γ-TiCu, (101) face, 16.6-Å-thick slab
functional: r²SCAN
DOS within ~0.2 eV of E_F: 0.713 states/eV per atom

PtCoOSe [R3m], (112̄0) face, 7.9-Å-thick slab
functional: PBE
DOS within ~0.2 eV of E_F: 0.657 states/eV per atom

Au [Fm-3m]
functional: PBEsol+D3(BJ)
DOS within ~0.2 eV of E_F: 0.276 states/eV per atom
mean magnitude of the group velocity on the Fermi surface: 13.58 10⁵ m/s

ZrAs2 [Pnma], (010) surface, 3.6 Å film
functional: LDA
DOS within ~0.2 eV of E_F: 0.410 states/eV per atom

AgAl [R-3m]
functional: PBE
DOS within ~0.2 eV of E_F: 0.322 states/eV per atom
mean magnitude of the group velocity on the Fermi surface: 10.03 10⁵ m/s

fluorite-type CoSi2 [Fm-3m], (111) surface, 12.3 Å film
functional: PBE
DOS within ~0.2 eV of E_F: 0.522 states/eV per atom

ZrGeSi [Fdd2], (010) face, 4.6-Å-thick slab
functional: optB88-vdW
DOS within ~0.2 eV of E_F: 0.733 states/eV per atom

CoNiSi₄ [P4/mmm], (101) face, 12.3-Å-thick slab
functional: PBE
DOS within ~0.2 eV of E_F: 0.263 states/eV per atom

B2 MnRh, (110) face, 4.2-Å-thick slab
functional: PW91
DOS within ~0.2 eV of E_F: 1.248 states/eV per atom
spin polarization near E_F: 51.95 %
maximum local spin moment: 3.840 Bohr magnetons

CoCu2 [I4/mmm], (001) surface, 22.0 Å film
functional: PBEsol
DOS within ~0.2 eV of E_F: 0.840 states/eV per atom
spin polarization near E_F: -63.36 %
maximum local spin moment: 1.678 Bohr magnetons

LuRuB₄ [Pbam], (010) face, 5.7-Å-thick slab
functional: r²SCAN
DOS within ~0.2 eV of E_F: 0.330 states/eV per atom

Ti₃Co₂NiSi₃ [Amm2], (110) face, 3.5-Å-thick slab
functional: PBE
DOS within ~0.2 eV of E_F: 0.828 states/eV per atom

rock-salt chromium(III) nitride [Fm3̄m], (110) face, 7.2-Å-thick slab
functional: PBE
remark: not the ground state; doubtful
DOS within ~0.2 eV of E_F: 0.892 states/eV per atom
spin polarization near E_F: 26.85 %
maximum local spin moment: 2.050 Bohr magnetons

TiGeSi [F222], (110) face, 4.2-Å-thick slab
functional: optB86b-vdW
remark: doubtful
DOS within ~0.2 eV of E_F: 0.437 states/eV per atom

hcp aluminium, (112̄0) face, 5.7-Å-thick slab
functional: LDA
DOS within ~0.2 eV of E_F: 0.457 states/eV per atom

vanadium(IV) selenide [P3̄m1], ultrathin sheet, 1 ML
functional: vdW-DF-cx
DOS within ~0.2 eV of E_F: 0.640 states/eV per atom
spin polarization near E_F: -15.24 %
maximum local spin moment: 0.445 Bohr magnetons

SrCu₂O₃ [Cmmm]
functional: revPBE
DOS within ~0.2 eV of E_F: 0.321 states/eV per atom

HfVO4, (110) film, about 7 Å thick ({100} on the underlying tetragonal axes), with Se for the outermost O
functional: r²SCAN
DOS within ~0.2 eV of E_F: 0.340 states/eV per atom
spin polarization near E_F: 79.30 %
maximum local spin moment: 1.575 Bohr magnetons

MgAg2 [Immm], (001) surface, 4.4 Å film
functional: PBE
DOS within ~0.2 eV of E_F: 0.350 states/eV per atom

CGeSi4 [Imm2]
functional: LDA
remark: doubtful
DOS within ~0.2 eV of E_F: 0.078 states/eV per atom

VMoN₂ [P3̄m1], (101̄0) face, 7.2-Å-thick slab
functional: PBE
DOS within ~0.2 eV of E_F: 0.613 states/eV per atom

W₅Mo [Cmmm], (010) face, 4.5-Å-thick slab
functional: PBEsol
remark: doubtful
DOS within ~0.2 eV of E_F: 1.020 states/eV per atom

C54 TiGe2 [Fddd], (010) surface, 4.3 Å film
functional: PBEsol
DOS within ~0.2 eV of E_F: 0.727 states/eV per atom

TiAgAl2 [P4/mmm], (110) surface, 8.1 Å film
functional: PBEsol
DOS within ~0.2 eV of E_F: 0.678 states/eV per atom